DFT results

In the lab, SiSeS (phase not stated) shows a density of 2.67 g/cm³ (orthorhombic, shock-synthesised, X-ray density). rev-vdW-DF2 predicts that SiSeS (space group P-4m2) has a calculated density of 3.403 g cm⁻³, a ⟨dNN⟩ of 2.244 Å, a unit cell dimension a of 3.478 Å, a lattice parameter c of 11.22 Å and a mean bond length between the Si site and its 4 nearest neighbours of 2.244 Å.

r²SCAN predicts that Zr2Au4Mg3 (space group P-3m1) has a calculated density of 10.07 g cm⁻³, a ⟨dNN⟩ of 2.811 Å, a unit cell dimension a of 4.663 Å, a lattice parameter c of 9.135 Å and an avg. 1NN shell distance (Mg site) of 3.052 Å.

r²SCAN gives HfRh (space group Pmma) a calculated density of 13.58 g cm⁻³, a ⟨dNN⟩ of 2.756 Å, a unit cell dimension a of 13.97 Å, a unit-cell edge length b of 3.104 Å, a lattice parameter c of 4.763 Å and a mean bond length between the Hf site and its 12 nearest neighbours of 2.939 Å.

r²SCAN gives Al4GaN4As (space group I-4m2) a calculated density of 4.104 g cm⁻³, a ⟨dNN⟩ of 1.970 Å, a unit cell dimension a of 3.268 Å, a lattice parameter c of 23.38 Å and an avg. 1NN shell distance (Al site) of 1.923 Å.

GGA-PBEsol gives KNiRhCl6 (space group P-31m) a calculated density of 3.026 g cm⁻³, a ⟨dNN⟩ of 2.408 Å, a unit cell dimension a of 6.117 Å and a lattice parameter c of 14.00 Å.

r²SCAN gives RbNCO (space group R3m) a calculated density of 2.301 g cm⁻³, a ⟨dNN⟩ of 1.638 Å, a unit cell dimension a of 4.426 Å, a lattice parameter c of 16.27 Å and a mean bond length between the Rb site and its 6 nearest neighbours of 2.968 Å.

r²SCAN predicts that ordered Mg0.25Zn0.75WS4 (space group C2) has a calculated density of 4.635 g cm⁻³, a ⟨dNN⟩ of 2.305 Å, a unit cell dimension a of 11.77 Å, a unit-cell edge length b of 15.60 Å, a lattice parameter c of 7.065 Å and a conventional unit-cell parameter β of 125.8 degrees.

r²SCAN predicts that V3Co (space group Pm-3n) (-2% uniaxial strain along [001]) has a calculated density of 7.233 g cm⁻³, a ⟨dNN⟩ of 2.358 Å, a d_min(V–first shell) of 2.262 Å, a longest V–X distance (X = first-shell neighbor) of 2.828 Å and an average transverse strain of 0.456 %.

r²SCAN gives ordered Cd0.4Hg0.6S0.6Se0.4 (space group R-3m) a calculated density of 8.178 g cm⁻³, a ⟨dNN⟩ of 2.774 Å, a unit cell dimension a of 3.954 Å, a lattice parameter c of 48.63 Å and a mean bond length between the Hg site and its 6 nearest neighbours of 2.810 Å.

r²SCAN predicts that CaGa2Po4 (space group I422) has a calculated density of 7.057 g cm⁻³, a ⟨dNN⟩ of 2.854 Å, a unit cell dimension a of 8.340 Å, a lattice parameter c of 6.870 Å and a mean bond length between the Ga site and its 4 nearest neighbours of 2.745 Å.

r²SCAN predicts that Mg2Mn3S2Te3 (space group R3m) has a calculated density of 3.872 g cm⁻³, a ⟨dNN⟩ of 2.563 Å, a unit cell dimension a of 4.302 Å, a lattice parameter c of 53.01 Å and a mean bond length between the Mn site and its 4 nearest neighbours of 2.626 Å.

rev-vdW-DF2 predicts that Mn2CP2O2 (space group C2/m) has a calculated density of 4.078 g cm⁻³, a ⟨dNN⟩ of 1.825 Å, a unit cell dimension a of 5.619 Å, a unit-cell edge length b of 3.408 Å, a lattice parameter c of 9.181 Å and a conventional unit-cell parameter β of 90.72 degrees.

GGA-PBEsol predicts that Mg2MnPN4 (space group Fmm2) has a calculated density of 3.595 g cm⁻³, a ⟨dNN⟩ of 1.800 Å, a unit cell dimension a of 6.323 Å, a unit-cell edge length b of 6.324 Å, a lattice parameter c of 8.807 Å and a mean bond length between the Mg site and its 4 nearest neighbours of 2.056 Å.

rVV10 gives FeMoS4Cl (space group P4/nmm) a calculated density of 3.019 g cm⁻³, a ⟨dNN⟩ of 2.205 Å, a unit cell dimension a of 7.901 Å, a lattice parameter c of 5.560 Å and a mean bond length between the S site and its 2 nearest neighbours of 2.285 Å.

Experimentally, Ta2C (P-3m1) has a density of 14.9 g/cm³ (X-ray density). GGA-PBEsol gives Ta2C (ditantalum carbide) (space group I4/mcm) a calculated density of 16.24 g cm⁻³, a ⟨dNN⟩ of 2.392 Å, a unit cell dimension a of 5.497 Å, a lattice parameter c of 5.061 Å and a mean bond length between the Ta site and its 4 nearest neighbours of 2.392 Å.

r²SCAN gives KLaRu2O6 (space group C2/m) a calculated density of 4.608 g cm⁻³, a ⟨dNN⟩ of 2.019 Å, a unit cell dimension a of 11.93 Å, a unit-cell edge length b of 5.866 Å, a lattice parameter c of 5.320 Å and a conventional unit-cell parameter β of 112.8 degrees.

GGA-PBEsol gives GdCu2P2 (space group I4/mmm) a calculated density of 7.557 g cm⁻³, a ⟨dNN⟩ of 2.468 Å, a unit cell dimension a of 3.776 Å, a lattice parameter c of 10.67 Å and a mean bond length between the Cu site and its 4 nearest neighbours of 2.345 Å.

HSE gives ZnTl3AsSe4 (space group P1) a calculated density of 6.709 g cm⁻³, a ⟨dNN⟩ of 2.561 Å, a unit cell dimension a of 5.970 Å, a unit-cell edge length b of 7.255 Å, a lattice parameter c of 7.321 Å and a mean bond length between the Tl site and its 4 nearest neighbours of 2.680 Å.

HSE predicts that Li8SnPbO8 (space group Amm2) has a calculated density of 4.404 g cm⁻³, a ⟨dNN⟩ of 1.950 Å, a unit cell dimension a of 6.437 Å, a unit-cell edge length b of 8.216 Å, a lattice parameter c of 7.263 Å and a mean bond length between the Pb site and its 4 nearest neighbours of 2.058 Å.

GGA-PBEsol gives CaHgPH (space group R-3m) a calculated density of 6.211 g cm⁻³, a ⟨dNN⟩ of 2.262 Å, a unit cell dimension a of 4.230 Å and an avg. 1NN shell distance (Hg site) of 1.883 Å.

r²SCAN gives Mg7S3Te4 (space group R3m) a calculated density of 3.222 g cm⁻³, a ⟨dNN⟩ of 2.582 Å, a unit cell dimension a of 4.312 Å, a lattice parameter c of 74.59 Å and a mean bond length between the Mg site and its 4 nearest neighbours of 2.655 Å.

r²SCAN gives NiGaSe2 (space group Pmn21) a calculated density of 5.682 g cm⁻³ and a ⟨dNN⟩ of 2.333 Å.

GGA-PBEsol predicts that InAl2 (space group I4/mmm) has a calculated density of 4.811 g cm⁻³, a ⟨dNN⟩ of 2.881 Å, a unit cell dimension a of 2.992 Å, a lattice parameter c of 13.02 Å and a mean bond length between the Al site and its 12 nearest neighbours of 2.985 Å.

r²SCAN predicts that CdHfO3 (cadmium hafnate) (space group R-3) has a calculated density of 8.577 g cm⁻³, a ⟨dNN⟩ of 2.078 Å, a unit cell dimension a of 5.509 Å, a lattice parameter c of 14.98 Å and a mean bond length between the Cd site and its 6 nearest neighbours of 2.354 Å.